crystal & space group & functional & remark & result \\
\hline
interface of GaSb with AlAs0.5Sb0.5 (substrate: In0.7Al0.3As(001)) & - & HSE06 + spin-orbit coupling & - & conduction band lineup (AlAs0.5Sb0.5 measured from GaSb) -0.0496 eV; valence band lineup (GaSb measured from AlAs0.5Sb0.5) 0.861 eV; theoretical band gap E_g of GaSb 0.701 eV; theoretical band gap E_g of AlAs0.5Sb0.5 1.51 eV \\
cubic Ir(100)/cubic TiW(100) [bcc (100)] stack, fit 3 & - & r2SCAN+rVV10 & - & W_sep 6.70 J m-2; shortest film–substrate distance 2.43 Å; work function difference (Ir minus TiW) 1.87 eV \\
film of orthorhombic YAlO3(001) on rhombohedral MgTiO3(10-14), fit 2 & - & r2SCAN+rVV10 with HSE06 band edges & - & valence band lineup (YAlO3 measured from MgTiO3) -0.113 eV; conduction band lineup (YAlO3 measured from MgTiO3) 1.98 eV \\
Al3Ca on an a-HfO2 substrate & - & r2SCAN with HSE06 band edges & a learned potential made the glass; doubtful & p-SBH 4.64 eV \\
cubic CuI(111)B contacted by body-centered tetragonal In(101), fit 3 & - & r2SCAN+rVV10 with HSE06 band edges & this method failed a lab check: a barrier's change between two metals on one substrate & n-SBH 1.78 eV; p-SBH 0.776 eV \\
hexagonal Pd2Si(10-10)/rock-salt CdO(100) stack & - & r2SCAN+rVV10 & this method failed a lab check: work of separation & W_sep 2.22 J m-2 \\
film of tetragonal MgF2(110) on cubic InP(110) & - & r2SCAN+rVV10 with HSE06 band edges & - & valence band lineup (MgF2 measured from InP) -6.01 eV; conduction band lineup (MgF2 measured from InP) 2.24 eV \\
C3 Sc1 Ti2 & I4/mmm & r²SCAN & - & formation energy per atom -0.7 eV per atom \\
film of rhombohedral AlF3(10-11) on hexagonal BN(0001) & - & r2SCAN+rVV10 with HSE06 band edges & - & valence band lineup (AlF3 measured from BN) -7.31 eV; conduction band lineup (AlF3 measured from BN) -2.08 eV \\
Hg1 Te5 Th6 & P4/mmm & r2SCAN+rVV10 & - & average volume per atom 28 Å³/atom \\
cubic NaF(100) contacted by bcc W(100), fit 2 & - & r2SCAN+rVV10 with HSE06 band edges & this method failed a lab check: a barrier's change between two metals on one substrate & n-SBH 1.99 eV; p-SBH 6.84 eV \\
film of cubic ZnS(110) on tetragonal CuAlS2(110) & - & r2SCAN+rVV10 with HSE06 band edges & - & valence band lineup (ZnS measured from CuAlS2) -0.645 eV; conduction band lineup (ZnS measured from CuAlS2) -0.377 eV \\